GGA-PBEsol predicts that Se substituting for N (next to 3 Be and 1 P) in Be2PN3 (Cmc21) (1 in 18) has a largest spin moment on one atom of 0.132 μB.
GGA-PBEsol predicts that the (0001) surface plane of hexagonal LaBr$_3$ (20.0-Å-thick slab) has an electron affinity of 3.41 eV.
r²SCAN predicts that YScAs (P4/nmm) has a lattice constant a of 4.121 Å, a lattice constant c of 7.846 Å, a density of 5.204 g/cm³, a mean distance to the nearest neighbour of 2.943 Å and a shortest distance between two atoms of 2.914 Å.
PET-MAD-S 1.6 (machine-learned potential) gives Ba$_2$SrS$_3$ (Immm) a bulk modulus of 47 GPa.
N12 predicts that a neutral N antisite on the As site in LaZnAsN (P6$_3$mc) (32 atoms per supercell) has a density of states within about 0.4 eV of the Fermi level of 0.758 states/eV per atom.
r²SCAN gives a Si-on-Al substitution (next to 4 Al and 8 Ti) in Ti$_3$TaAl$_4$ (P4/mmm) (1 out of 16) a substitution energy of -0.33 eV.
r²SCAN gives a Sn-on-Ga substitution in CrPt$_6$Ga (P4/mmm) (1 out of 4) a lattice constant a of 3.919 Å, a lattice constant c of 7.845 Å, a mean distance from the doped site to its 12 nearest neighbours of 2.814 Å and a change in volume per atom of 1.160 %.
GGA-PBEsol predicts that CoCu$_3$Al$_4$ (P4/mmm) has a formation energy of -0.30 eV/atom.
GGA-PBEsol predicts that a neutral W-site vacancy (site 2 of 2) in VW$_4$Si$_{10}$ (Fmmm) (45-atom supercell, referenced to the pure elements) has a formation energy of 3.56 eV.
PET-MAD-S 1.6 (machine-learned potential) gives the (11$\bar{2}$0) surface plane of In$_2$Ga$_3$AsSb$_4$ (R3m) (4.4-Å-thick slab) a surface energy of 0.44 J/m2.
HISS gives the (001) surface plane of Ca$_3$TaN$_3$ (Cmcm) (7.6-Å-thick slab) an ionization energy of 3.31 eV.
r²SCAN predicts that a Sn-on-In substitution in ScZrIn (P6$_3$/mmc) (1 out of 12) (remark: doubtful: the cells may differ in a second way, such as a distortion that only some of them made, so their differences needn't come from the stated change) has a mean distance from the doped site to its 11 nearest neighbours of 3.121 Å.